Relaxed structures from a DFT study of interstitial O near the interface of amorphous HfO2 on monolayer WS2

They can include metastable forms and reference structures, such as a clean host or a free molecule. Learned potentials proposed many of the starting structures, and made any amorphous part.

A periodic cell (H8Hf46O97S32W16, charge -2), relaxed in r2SCAN+rVV10:
199
Lattice="12.6808 0 0 0 10.9819 0 0 0 19.6542" pbc="T T T"
S 1.547 1.373 1.51
S 4.69 1.381 1.539
S 7.841 1.372 1.477
S 11.057 1.375 1.484
S 6.259 4.12 1.522
S 9.458 4.102 1.484
S 12.651 4.109 1.497
S 11.052 6.845 1.465
S 1.554 6.857 1.52
S 7.842 6.86 1.497
S 3.136 9.615 1.531
S 6.271 9.618 1.546
S 9.461 9.617 1.489
S 12.658 9.604 1.472
S 3.123 4.121 1.563
S 4.678 6.882 1.574
W 9.45 0.469 3.026
W 7.87 3.198 3.049
W 9.452 5.945 3.031
W 11.063 8.684 3.021
W 12.63 0.444 3.051
W 3.11 0.461 3.098
W 6.287 0.469 3.096
W 1.528 3.194 3.096
W 4.702 3.2 3.116
W 11.05 3.203 3.053
W 3.114 5.949 3.124
W 6.284 5.949 3.092
W 12.632 5.943 3.057
W 1.538 8.69 3.071
W 4.702 8.703 3.122
W 7.871 8.69 3.063
S 1.495 1.353 4.637
S 7.897 1.379 4.617
S 11.02 1.361 4.606
S 9.459 4.122 4.606
S 12.612 4.124 4.634
S 7.892 6.863 4.625
S 11.026 6.859 4.585
S 9.48 9.602 4.574
S 12.624 9.592 4.604
S 4.699 1.366 4.676
S 3.11 4.11 4.686
S 6.313 4.113 4.651
S 1.51 6.867 4.656
S 4.715 6.862 4.682
S 3.099 9.609 4.667
S 6.312 9.619 4.668
H 9.002 10.125 6.753
O 6.637 1.183 7.064
H 11.168 7.41 7.105
O 2.34 1.952 7.228
H 9.6 3.473 7.247
O 12.047 2.541 7.289
O 11.883 10.6 7.296
H 6.246 5.568 7.403
O 12.077 7.49 7.418
O 9.161 10.779 7.439
O 6.745 6.395 7.517
O 3.505 6.664 7.53
O 1.48 4.739 7.588
Hf 10.728 1.168 7.677
O 5.174 4.022 7.671
O 9.298 2.861 7.939
O 4.3 9.812 7.902
O 1.847 9.684 8.004
Hf 3.463 4.801 8.232
Hf 6.085 10.695 8.297
Hf 2.952 0.466 8.387
Hf 0.979 2.823 8.361
O 10.988 4.992 8.384
Hf 6.349 2.622 8.485
O 7.436 9.087 8.491
Hf 12.594 9.252 8.478
O 4.769 1.278 8.64
Hf 0.059 5.813 8.606
Hf 3.26 8.185 8.701
O 1.273 7.46 9.126
Hf 7.102 7.189 9.255
O 7.51 0.828 9.405
O 0.888 1.102 9.361
O 10.593 8.821 9.443
O 2.894 3.207 9.528
O 7.441 4.245 9.458
O 8.994 6.379 9.466
Hf 8.992 10.076 9.492
O 10.457 0.662 9.557
Hf 9.52 4.359 9.615
O 5.136 7.728 9.596
O 0.628 4.264 10.003
O 3.48 5.595 10.113
O 2.964 0.117 10.359
O 0.377 9.642 10.436
O 5.842 2.582 10.547
O 12.088 6.528 10.461
O 5.694 10.514 10.531
O 11.093 3.164 10.604
Hf 10.111 7.32 10.946
O 3.019 8.248 10.86
O 8.34 8.526 10.856
O 6.527 6.163 11.072
O 8.525 2.744 11.156
Hf 0.846 7.853 11.22
Hf 1.075 0.469 11.264
Hf 2.713 4.026 11.347
Hf 6.836 1.01 11.371
Hf 10.181 1.587 11.393
O 10.173 5.311 11.426
Hf 4.605 6.763 11.365
O 8.771 10.934 11.389
Hf 6.807 4.122 11.485
Hf 12.09 4.669 11.664
Hf 4.053 10.093 11.696
O 1.4 5.547 11.993
O 1.66 2.313 12.098
O 4.747 4.494 12.179
O 11.551 8.224 12.156
O 11.948 0.747 12.286
O 5.264 8.522 12.436
O 2.093 10.261 12.555
O 4.632 0.604 12.847
Hf 8.188 9.317 12.771
O 9.193 7.398 13.006
O 6.726 2.48 13.07
O 8.1 4.713 13.068
O 1.402 7.914 13.101
O 7.074 10.879 13.212
O 3.669 6.609 13.291
O 9.743 1.695 13.388
O 12.206 3.596 13.406
O 2.682 4.048 13.632
O 9.887 9.824 13.568
O 12.113 6.163 13.711
Hf 1.704 6.093 14.038
Hf 10.986 7.951 14.068
Hf 11.107 0.35 14.192
Hf 1.24 2.621 14.151
O 5.939 6.011 14.239
Hf 8.436 3.035 14.253
Hf 5.001 7.847 14.333
Hf 5.809 0.923 14.412
Hf 4.54 4.525 14.389
Hf 7.984 6.294 14.404
O 7.153 8.352 14.442
Hf 1.562 9.483 14.4
O 12.193 9.579 14.61
O 1.646 0.577 14.698
O 3.504 9.137 14.88
O 4.669 2.536 15.078
Hf 11.472 4.793 15.21
O 9.922 6.206 15.17
O 0.85 4.563 15.345
O 12.368 1.776 15.388
O 1.346 7.547 15.44
O 7.433 1.801 15.527
O 10.091 3.293 15.506
O 7.752 4.541 15.533
O 3.298 5.703 15.554
O 5.651 10.316 15.662
O 10.1 0.557 15.873
O 9.818 8.752 15.942
O 2.198 2.624 16.127
O 5.184 7.818 16.383
O 11.92 6.576 16.451
O 7.78 6.944 16.516
O 5.236 4.492 16.621
Hf 7.034 8.914 16.597
Hf 1.221 0.749 16.746
O 1.588 9.699 16.696
Hf 3.84 9.53 16.88
Hf 11.144 2.115 17.067
Hf 4.178 2.513 17.07
Hf 10.096 7.141 17.136
O 11.757 4.111 17.201
O 8.001 10.547 17.238
O 3.291 0.563 17.307
Hf 1.163 4.009 17.314
Hf 7.138 5.079 17.338
Hf 0.765 7.752 17.282
Hf 10.187 10.207 17.417
O 12.005 0.151 17.456
Hf 7.685 1.585 17.487
Hf 3.738 5.989 17.47
O 3.015 7.923 17.841
O 5.741 1.612 17.901
O 1.554 5.942 17.903
O 0.493 2.243 18.047
O 11.532 8.492 17.977
O 3.186 4.009 18.088
O 9.678 1.31 18.242
O 7.775 3.455 18.173
O 5.593 9.461 18.168
O 9.117 5.674 18.257
O 8.872 8.515 18.308
O 5.614 6.106 18.533
H 5.801 10.332 18.539
H 9.498 4.872 18.631
H 5.771 6.949 18.977
H 8.732 8.303 19.235

A periodic cell (H8Hf46O97S32W16), relaxed in r2SCAN+rVV10:
199
Lattice="12.6808 0 0 0 10.9819 0 0 0 19.6542" pbc="T T T"
S 7.753 1.233 1.442
S 1.377 1.231 1.489
S 4.548 1.224 1.498
S 10.926 1.228 1.502
S 2.957 3.978 1.518
S 6.148 3.985 1.468
S 9.341 3.966 1.479
S 12.509 3.969 1.498
S 1.405 6.71 1.508
S 4.537 6.712 1.539
S 7.731 6.71 1.482
S 10.922 6.71 1.475
S 2.987 9.438 1.484
S 6.15 9.42 1.488
S 9.338 9.472 1.51
S 12.514 9.465 1.485
W 2.94 0.281 3.042
W 6.187 0.282 3.007
W 9.317 0.327 3.042
W 4.569 3.088 3.049
W 7.734 3.057 3.021
W 9.322 5.802 3.034
W 10.932 8.537 3.04
W 12.498 0.303 3.067
W 1.396 3.045 3.084
W 10.917 3.063 3.059
W 2.972 5.792 3.094
W 6.157 5.796 3.059
W 12.499 5.799 3.06
W 1.408 8.538 3.062
W 4.567 8.545 3.076
W 7.732 8.533 3.052
S 4.578 1.194 4.474
S 1.388 1.205 4.637
S 7.721 1.234 4.592
S 10.887 1.23 4.618
S 6.166 3.963 4.614
S 9.312 3.974 4.601
S 12.492 3.981 4.631
S 1.39 6.717 4.646
S 4.58 6.71 4.642
S 7.747 6.711 4.614
S 10.895 6.708 4.6
S 9.333 9.449 4.581
S 12.502 9.446 4.613
S 2.982 9.457 4.637
S 6.164 9.47 4.624
S 2.993 3.957 4.656
O 4.665 1.109 5.948
H 8.974 10.11 6.706
H 11.185 7.5 7.043
H 8.975 3.45 7.179
O 2.408 2.139 7.264
O 11.989 2.613 7.335
O 11.852 10.692 7.258
O 12.084 7.571 7.386
O 9.098 10.81 7.356
H 6.24 5.483 7.453
Hf 10.669 1.22 7.558
O 1.535 4.82 7.628
O 6.665 6.352 7.566
O 3.595 6.669 7.657
O 5.278 3.927 7.817
O 4.284 9.847 7.848
O 8.895 2.853 7.942
O 1.875 9.838 7.966
Hf 3.079 0.604 8.309
Hf 3.537 4.766 8.295
O 5.105 1.159 8.447
Hf 0.954 2.911 8.373
O 10.977 5.032 8.365
Hf 12.628 9.347 8.424
O 7.522 9.015 8.506
Hf 0.063 5.884 8.589
Hf 6.54 2.646 8.699
Hf 3.22 8.28 8.654
Hf 5.935 10.256 8.896
O 1.257 7.575 9.076
O 7.471 0.725 9.272
O 0.972 1.165 9.316
Hf 7.162 7.082 9.284
O 9.076 6.478 9.444
O 10.664 8.889 9.431
Hf 9.055 10.097 9.43
O 10.433 0.757 9.457
O 2.929 3.245 9.613
Hf 9.568 4.443 9.634
O 7.432 4.463 9.587
O 5.258 8.135 9.606
O 0.555 4.327 9.93
O 3.668 5.598 10.179
O 3.116 0.216 10.324
O 0.404 9.755 10.381
O 12.152 6.601 10.473
O 5.923 2.603 10.574
O 11.095 3.237 10.597
O 3.017 8.337 10.787
O 5.772 10.612 10.833
O 8.403 8.584 10.876
O 8.534 2.709 11.031
Hf 10.176 7.401 10.963
O 6.464 6.281 11.127
Hf 1.136 0.577 11.204
Hf 0.845 7.991 11.201
Hf 10.283 1.615 11.34
Hf 4.577 7.018 11.326
O 8.847 10.975 11.34
O 10.218 5.385 11.402
Hf 7.079 1.123 11.459
Hf 2.909 4.046 11.467
Hf 6.815 4.224 11.588
Hf 12.163 4.727 11.662
Hf 3.998 10.241 11.873
O 1.484 5.484 11.992
O 1.759 2.354 12.118
O 12.013 0.811 12.229
O 11.601 8.319 12.155
O 4.852 4.316 12.31
O 5.193 8.653 12.516
O 2.037 10.293 12.515
Hf 8.231 9.35 12.788
O 9.25 7.446 13.016
O 4.504 0.68 13.077
O 6.832 2.495 13.073
O 8.176 4.735 13.062
O 1.478 7.938 13.061
O 3.728 6.604 13.173
O 7.116 10.937 13.218
O 9.78 1.752 13.322
O 12.276 3.63 13.396
O 9.926 9.885 13.552
O 2.76 4.078 13.71
O 12.163 6.203 13.668
Hf 1.767 6.127 14.014
Hf 11.034 7.994 14.086
Hf 11.153 0.416 14.165
Hf 1.305 2.649 14.166
O 6 6.012 14.222
Hf 8.513 3.073 14.31
Hf 8.033 6.343 14.417
Hf 5.003 7.808 14.363
O 7.164 8.376 14.421
Hf 1.584 9.508 14.407
Hf 5.87 0.949 14.473
Hf 4.619 4.525 14.467
O 12.226 9.64 14.589
O 1.696 0.6 14.698
O 3.535 9.155 14.869
O 4.766 2.565 15.163
Hf 11.543 4.835 15.192
O 9.973 6.222 15.157
O 0.92 4.622 15.349
O 12.422 1.817 15.38
O 1.355 7.589 15.406
O 10.164 3.326 15.493
O 7.791 4.585 15.538
O 3.42 5.883 15.505
O 7.498 1.853 15.569
O 5.687 10.358 15.693
O 10.158 0.6 15.84
O 9.889 8.77 15.9
O 2.248 2.656 16.139
O 11.962 6.622 16.418
O 5.229 7.859 16.395
O 7.832 6.985 16.497
O 5.272 4.561 16.635
Hf 7.068 8.953 16.61
Hf 1.261 0.781 16.746
O 1.622 9.73 16.677
Hf 3.878 9.572 16.875
Hf 11.2 2.153 17.067
Hf 4.215 2.526 17.125
Hf 10.142 7.166 17.126
O 11.807 4.156 17.188
O 8.057 10.591 17.193
O 3.323 0.594 17.331
Hf 1.208 4.048 17.317
Hf 0.803 7.791 17.267
O 12.047 0.184 17.442
Hf 7.183 5.129 17.352
Hf 10.233 10.239 17.376
Hf 7.725 1.62 17.535
Hf 3.79 6.053 17.47
O 3.052 7.975 17.837
O 1.604 5.989 17.872
O 5.779 1.632 17.959
O 0.529 2.278 18.044
O 11.566 8.518 17.963
O 3.232 4.068 18.081
O 9.724 1.345 18.227
O 7.805 3.5 18.183
O 5.632 9.518 18.166
O 9.159 5.71 18.253
O 8.902 8.558 18.261
O 5.67 6.177 18.532
H 5.821 10.404 18.516
H 9.539 4.912 18.639
H 5.832 7.014 18.983
H 8.787 8.41 19.204

A periodic cell (H8Hf46O97S32W16), relaxed in r2SCAN+rVV10:
199
Lattice="12.6808 0 0 0 10.9819 0 0 0 19.6542" pbc="T T T"
S 1.855 0.604 1.536
S 8.143 0.581 1.502
S 11.348 0.607 1.493
S 0.29 3.374 1.508
S 9.766 3.391 1.492
S 11.351 6.108 1.535
S 0.271 8.836 1.534
S 4.995 0.601 1.569
S 3.44 3.363 1.579
S 6.559 3.379 1.609
S 1.874 6.101 1.565
S 8.143 6.103 1.602
S 3.448 8.83 1.583
S 6.581 8.805 1.603
S 9.758 8.816 1.583
S 4.999 6.088 1.658
W 11.359 2.462 3.038
W 1.843 2.439 3.106
W 8.208 2.421 3.057
W 0.263 5.188 3.094
W 9.766 5.191 3.108
W 1.844 7.933 3.125
W 11.369 7.928 3.113
W 0.251 10.681 3.082
W 3.419 10.665 3.134
W 6.582 10.663 3.12
W 9.753 10.685 3.07
W 4.984 2.411 3.161
W 3.417 5.175 3.174
W 6.597 5.2 3.209
W 4.999 7.919 3.194
W 8.178 7.919 3.171
S 8.18 0.621 4.625
S 11.327 0.656 4.601
S 6.647 3.281 4.632
S 9.786 3.336 4.633
S 0.25 3.355 4.634
S 1.81 0.607 4.668
S 5.001 0.579 4.712
S 3.398 3.337 4.718
S 1.809 6.11 4.695
S 8.22 6.092 4.74
S 11.362 6.09 4.666
S 3.396 8.85 4.722
S 0.256 8.872 4.665
S 6.599 8.856 4.734
S 9.79 8.87 4.678
S 4.987 6.089 4.768
O 6.848 3.104 6.117
H 9.019 10.144 6.74
H 10.98 7.645 7.138
O 2.237 2.217 7.222
H 8.909 3.526 7.207
O 11.855 2.77 7.347
O 11.78 10.841 7.313
H 6.101 5.726 7.382
O 11.9 7.715 7.42
O 9.058 10.885 7.353
O 6.558 6.578 7.488
Hf 10.566 1.36 7.598
O 1.38 4.974 7.6
O 3.44 6.886 7.581
O 5.071 4.196 7.842
O 4.134 10.029 7.82
O 8.877 2.994 8.018
O 1.741 9.991 8.009
O 4.981 1.342 8.224
Hf 2.911 0.744 8.33
Hf 3.361 5.018 8.299
Hf 0.837 3.067 8.353
O 10.844 5.192 8.359
Hf 6.392 2.861 8.505
O 7.385 9.188 8.492
Hf 12.487 9.475 8.467
Hf 12.598 6.039 8.586
Hf 3.091 8.451 8.656
Hf 5.813 10.453 8.83
O 1.133 7.717 9.081
O 7.336 0.899 9.201
Hf 7.023 7.248 9.243
O 0.831 1.344 9.332
O 8.942 6.662 9.435
O 10.526 9.059 9.448
Hf 8.914 10.261 9.436
O 10.32 0.908 9.48
O 7.299 4.656 9.496
O 2.789 3.439 9.58
Hf 9.422 4.61 9.617
O 5.114 8.296 9.574
O 0.452 4.5 9.945
O 3.456 5.847 10.162
O 2.978 0.435 10.334
O 5.801 2.79 10.439
O 0.285 9.911 10.411
O 11.988 6.773 10.457
O 10.969 3.415 10.587
O 2.886 8.539 10.799
O 5.602 10.819 10.756
O 8.255 8.773 10.872
O 8.4 2.921 11.008
Hf 10.023 7.573 10.97
O 6.315 6.45 11.074
Hf 0.98 0.759 11.221
Hf 0.713 8.126 11.213
O 8.687 0.198 11.318
Hf 10.132 1.81 11.338
Hf 4.444 7.203 11.327
Hf 6.915 1.329 11.373
Hf 2.707 4.26 11.424
O 10.066 5.555 11.409
Hf 6.649 4.397 11.506
Hf 12.008 4.912 11.651
Hf 3.857 10.431 11.855
O 1.316 5.744 11.978
O 1.591 2.566 12.105
O 11.862 1.008 12.233
O 4.679 4.54 12.242
O 11.461 8.491 12.151
O 5.08 8.852 12.484
O 1.916 10.514 12.529
Hf 8.082 9.567 12.772
O 4.35 0.888 13.046
O 6.672 2.7 13.001
O 7.98 4.955 13.024
O 9.103 7.654 13.006
O 1.339 8.163 13.072
O 6.94 0.162 13.158
O 3.587 6.823 13.184
O 9.633 1.963 13.314
O 12.128 3.85 13.394
O 9.781 10.1 13.534
O 2.596 4.308 13.674
O 12.024 6.424 13.685
Hf 1.612 6.347 14.019
Hf 10.887 8.208 14.08
Hf 11.005 0.628 14.168
Hf 1.156 2.87 14.159
O 5.846 6.24 14.216
Hf 8.36 3.302 14.259
Hf 4.872 8.046 14.35
Hf 5.719 1.169 14.427
Hf 4.46 4.756 14.425
Hf 7.883 6.558 14.394
O 7.025 8.599 14.409
Hf 1.444 9.73 14.412
O 12.081 9.854 14.583
O 1.55 0.824 14.694
O 3.4 9.385 14.859
O 4.623 2.8 15.126
O 9.823 6.452 15.148
Hf 11.389 5.059 15.195
O 0.768 4.839 15.347
O 12.275 2.042 15.367
O 1.219 7.811 15.414
O 7.349 2.079 15.512
O 10.005 3.553 15.47
O 7.647 4.808 15.515
O 3.258 6.073 15.506
O 5.554 10.593 15.682
O 10.001 0.834 15.836
O 9.733 9.008 15.9
O 2.111 2.887 16.128
O 11.809 6.854 16.417
O 5.092 8.099 16.377
O 7.692 7.214 16.489
O 5.128 4.78 16.631
Hf 6.931 9.184 16.605
Hf 1.129 1.007 16.739
O 1.489 9.957 16.675
Hf 3.747 9.799 16.87
Hf 11.057 2.375 17.054
Hf 4.084 2.768 17.102
Hf 9.991 7.407 17.119
O 11.659 4.375 17.184
O 7.912 10.827 17.177
O 3.196 0.824 17.314
Hf 1.065 4.272 17.313
Hf 7.041 5.359 17.33
Hf 0.656 8.019 17.27
O 11.907 0.405 17.415
Hf 10.089 10.472 17.379
Hf 7.595 1.856 17.476
Hf 3.641 6.271 17.463
O 2.915 8.196 17.825
O 5.657 1.884 17.924
O 1.445 6.218 17.87
O 0.387 2.496 18.028
O 11.415 8.75 17.967
O 3.083 4.296 18.088
O 9.587 1.565 18.223
O 7.684 3.732 18.154
O 9.029 5.936 18.234
O 5.504 9.72 18.185
O 8.753 8.809 18.276
O 5.529 6.447 18.5
H 9.41 5.13 18.6
H 5.7 10.587 18.573
H 5.684 7.302 18.923
H 8.675 8.632 19.22

A periodic cell (H8Hf46O97S32W16, charge +1, net moment 1 μB), relaxed in r2SCAN+rVV10:
199
Lattice="12.6808 0 0 0 10.9819 0 0 0 19.6542" pbc="T T T"
S 1.874 0.626 1.546
S 8.164 0.605 1.503
S 11.368 0.631 1.496
S 0.309 3.397 1.514
S 9.786 3.415 1.492
S 11.37 6.133 1.542
S 0.288 8.857 1.545
S 5.013 0.624 1.576
S 3.456 3.389 1.586
S 6.577 3.406 1.617
S 1.892 6.125 1.578
S 8.162 6.133 1.602
S 6.598 8.834 1.61
S 9.779 8.842 1.585
S 3.465 8.854 1.596
S 5.017 6.117 1.664
W 11.376 2.486 3.04
W 8.229 2.446 3.051
W 1.86 2.461 3.112
W 0.279 5.209 3.102
W 9.78 5.217 3.107
W 1.862 7.955 3.137
W 11.384 7.954 3.118
W 0.267 10.703 3.086
W 3.436 10.689 3.143
W 6.603 10.693 3.124
W 9.773 10.711 3.071
W 4.998 2.435 3.161
W 3.439 5.2 3.183
W 6.615 5.234 3.207
W 5.019 7.944 3.2
W 8.197 7.947 3.171
S 8.203 0.652 4.625
S 11.348 0.678 4.599
S 6.669 3.309 4.626
S 0.263 3.375 4.636
S 9.8 3.363 4.628
S 1.826 0.631 4.669
S 5.024 0.608 4.713
S 3.418 3.356 4.72
S 1.829 6.128 4.697
S 8.235 6.12 4.738
S 11.374 6.113 4.664
S 0.269 8.895 4.669
S 3.418 8.873 4.726
S 6.622 8.884 4.734
S 9.807 8.898 4.679
S 5.013 6.115 4.772
O 6.868 3.135 6.105
H 9.118 10.152 6.759
O 2.236 2.207 7.2
H 8.923 3.518 7.216
H 10.939 7.63 7.194
O 11.863 2.761 7.315
O 11.752 10.822 7.286
O 9.047 10.909 7.349
H 6.111 5.707 7.395
O 11.878 7.707 7.404
O 6.564 6.566 7.478
Hf 10.571 1.363 7.638
O 1.378 4.972 7.583
O 3.435 6.883 7.564
O 5.068 4.186 7.832
O 4.128 10.024 7.81
O 8.889 2.975 8.02
O 1.731 9.987 7.988
O 4.975 1.335 8.22
Hf 2.905 0.737 8.326
Hf 0.839 3.065 8.343
Hf 3.36 5.014 8.297
O 10.832 5.188 8.347
Hf 6.384 2.851 8.526
O 7.382 9.185 8.487
Hf 12.476 9.468 8.457
Hf 12.59 6.032 8.582
Hf 3.082 8.447 8.646
Hf 5.806 10.445 8.83
O 1.12 7.716 9.063
O 7.331 0.894 9.203
Hf 7.019 7.247 9.24
O 0.817 1.338 9.316
O 8.933 6.653 9.434
O 10.514 9.048 9.433
Hf 8.906 10.255 9.443
O 10.337 0.885 9.507
O 7.295 4.639 9.493
O 2.776 3.431 9.565
Hf 9.417 4.604 9.618
O 5.107 8.293 9.564
O 0.434 4.492 9.924
O 3.455 5.835 10.155
O 2.966 0.427 10.327
O 5.787 2.782 10.446
O 0.273 9.906 10.397
O 11.986 6.766 10.452
O 10.959 3.405 10.584
O 2.876 8.53 10.786
O 5.592 10.814 10.754
O 8.249 8.767 10.87
O 8.39 2.912 11.016
Hf 10.018 7.565 10.969
O 6.307 6.442 11.066
Hf 0.967 0.753 11.213
Hf 0.705 8.125 11.206
O 8.679 0.191 11.323
Hf 4.436 7.2 11.322
Hf 6.905 1.32 11.384
Hf 10.123 1.805 11.355
Hf 2.711 4.244 11.425
O 10.064 5.548 11.405
Hf 6.646 4.391 11.511
Hf 12.005 4.901 11.648
Hf 3.847 10.428 11.854
O 1.315 5.721 11.969
O 1.583 2.558 12.095
O 11.454 8.486 12.148
O 11.858 1 12.242
O 4.676 4.529 12.243
O 5.066 8.845 12.481
O 1.902 10.505 12.519
Hf 8.078 9.558 12.775
O 4.343 0.884 13.043
O 6.664 2.691 13.007
O 7.975 4.945 13.027
O 9.097 7.644 13.005
O 1.331 8.15 13.063
O 6.932 0.15 13.162
O 3.581 6.812 13.178
O 9.625 1.95 13.326
O 12.118 3.835 13.39
O 9.776 10.088 13.541
O 2.593 4.292 13.67
O 12.017 6.409 13.672
Hf 1.609 6.334 14.011
Hf 10.884 8.194 14.079
Hf 11 0.614 14.176
Hf 1.149 2.857 14.155
O 5.839 6.229 14.217
Hf 8.352 3.293 14.266
Hf 4.864 8.035 14.347
Hf 5.711 1.161 14.43
Hf 4.455 4.742 14.425
Hf 7.875 6.548 14.395
O 7.017 8.59 14.409
Hf 1.439 9.719 14.406
O 12.075 9.838 14.591
O 1.541 0.814 14.693
O 3.397 9.381 14.855
O 4.619 2.79 15.134
O 9.813 6.441 15.147
Hf 11.383 5.048 15.187
O 0.761 4.828 15.34
O 12.269 2.033 15.374
O 1.226 7.798 15.407
O 7.34 2.069 15.518
O 9.998 3.544 15.476
O 7.639 4.798 15.523
O 3.251 6.058 15.503
O 5.549 10.588 15.691
O 9.995 0.825 15.846
O 9.716 9.003 15.91
O 2.105 2.876 16.129
O 11.802 6.86 16.394
O 5.085 8.09 16.377
O 7.683 7.205 16.493
O 5.12 4.771 16.641
Hf 6.928 9.179 16.6
Hf 1.121 0.997 16.738
O 1.484 9.946 16.672
Hf 3.74 9.79 16.867
Hf 11.05 2.37 17.056
Hf 4.075 2.756 17.107
Hf 9.983 7.394 17.117
O 11.652 4.374 17.184
O 7.903 10.82 17.2
O 3.188 0.814 17.322
Hf 1.057 4.264 17.307
Hf 7.028 5.353 17.332
Hf 0.65 8.011 17.259
O 11.9 0.397 17.427
Hf 10.081 10.462 17.385
Hf 7.588 1.852 17.48
Hf 3.632 6.261 17.459
O 2.911 8.188 17.832
O 5.65 1.875 17.941
O 1.435 6.21 17.871
O 0.38 2.491 18.035
O 11.41 8.733 17.975
O 3.074 4.286 18.097
O 9.58 1.566 18.236
O 7.669 3.729 18.173
O 9.024 5.931 18.248
O 5.499 9.709 18.191
O 8.746 8.794 18.285
O 5.515 6.451 18.513
H 5.7 10.588 18.55
H 9.403 5.106 18.573
H 5.663 7.341 18.862
H 8.644 8.592 19.22
